Computed values

Nb₂Se₃Te in P3m1, -1% biaxial strain in the (0001) plane | PBE+D3(BJ) | V/N: 21.4 Å^3/atom
NbWS₂Se₂ in P3m1, -0.8% biaxial strain in the (0001) plane | PBE+D3(BJ) | electronic DOS in a window of about ±0.2 eV centered on the Fermi energy: 0.457 states/eV per atom | energy difference ΔE with respect to the unstrained lattice: 2.019 meV atom⁻¹ | average in-plane stress (tensile positive): -1.960 GPa
m-HfO₂, +0.75% biaxial strain in the (001) plane | PBEsol | calculated band gap Eg: 3.94 eV [experiment: unstrained HfO2 (monoclinic, P21/c): band gap 5.8 eV]
GaB2N2P in P3m1, on the lattice of AlB2N2P | r²SCAN | electron effective mass: 0.42 m_e